First-principles data

LiSn$_{2}$BiSe$_{4}$ (P2/m), Bi$_{Li}$[0] defect, cell size N$_{atoms}$ = 32; PBEsol; calculated HOMO-LUMO gap: 0.000 eV
Fe$_{2}$TiO$_{5}$ (ferric titanate) (C2/c), Mn$_{Fe}$ defect, 1/8 substitution; r2SCAN; calculated HOMO-LUMO gap: 0.572 eV
OsCl$_{4}$ (osmium tetrachloride) (Cmmm), v$_{Cl}$[0] defect (1-fold site), cell size N$_{atoms}$ = 30; HISS; calculated HOMO-LUMO gap: 1.878 eV; total spin moment per cell: 1 Bohr magnetons; maximum atom-resolved spin moment: 1.361 Bohr magnetons
YAgPd$_{6}$O$_{8}$ (Pm-3); r2SCAN; calculated HOMO-LUMO gap: 0.000 eV
Ga$_{6}$As$_{5}$Sb (Pmm2), Ga$_{i}$[0] defect, cell size N$_{atoms}$ = 24; PBEsol; calculated HOMO-LUMO gap: 0.000 eV
ordered Mg$_{0.125}$Zn$_{0.875}$O (R3m), Ga$_{Zn}$ defect (site 1 of 7), 1/21 substitution; TM; calculated HOMO-LUMO gap: 0.000 eV
Cu$_{3}$AsS$_{4}$ (Pmn2$_{1}$); revPBE0; calculated HOMO-LUMO gap: 2.010 eV
GaS (R-3m), W substituting for Ga, 1 in 14; mBEEF; calculated HOMO-LUMO gap: 0.000 eV
Cs2TeO2F4 (C2/m), Cl substituting for O, 1 in 8; ωB97X; calculated HOMO-LUMO gap: 6.712 eV; total spin moment per cell: 1 Bohr magnetons; maximum atom-resolved spin moment: 0.281 Bohr magnetons
In$_{2}$Ga$_{4}$As$_{5}$Sb (Pm); GAM; calculated HOMO-LUMO gap: 0.000 eV
BiSb$_{2}$Te$_{3}$ (P-3m1), S$_{Te}$ defect (next to 3 Sb), 1/24 substitution; HSE06+D3(BJ); calculated HOMO-LUMO gap: 0.120 eV
InGa$_{6}$As$_{3}$Sb$_{4}$ (Imm2), v$_{Sb}$[0] defect (site 1 of 4), cell size N$_{atoms}$ = 28; r²SCAN+SOC; calculated HOMO-LUMO gap: 0.000 eV
InGa3TeSe3 (P3m1), neutral In-on-Te antisite, 32-atom cell; HSE06+D3(BJ) (remark: doubtful: the moment doesn't fit the electron count, so bands are partly filled on this k-mesh); calculated HOMO-LUMO gap: 0.000 eV; total spin moment per cell: 1.5 Bohr magnetons; maximum atom-resolved spin moment: 0.299 Bohr magnetons
MgPb$_{2}$Se$_{3}$ (P-3m1), Cl$_{Se}$ defect (site 3 of 4), 1/18 substitution; WC; calculated HOMO-LUMO gap: 0.000 eV
MnTeMoO$_{6}$, v$_{Mn}$[0] defect in a sheet, cell size N$_{atoms}$ = 36; PBEsol; calculated HOMO-LUMO gap: 0.103 eV
SrSnO3 (C2221), neutral O vacancy (site 2 of 4), 40-atom cell; PBEsol; calculated HOMO-LUMO gap: 0.548 eV